Calculated properties

aqueous [Ba(C3H2O4)(H2O)8], tricapped trigonal prismatic, singlet, ligand bound by 1 carboxyl O; ligand, in any protonation state: malonate / ωB97M-V/SMD//B3LYP-D4 with no outer waters / Wiberg bond order of the Ba–O(carboxyl) bond: 0.06 / WBI_max(Ba–OH₂): 0.04